CsF5Tl4 (P4/n); DFT (PBE); calculated density: 6.73 g/cm3; energy relative to competing phases: 5 meV/atom; cohesive energy: 3.36 eV atom⁻¹
HfI6Zr (Pmn21); r2SCAN+rVV10; volume per atom: 38 Å^3/atom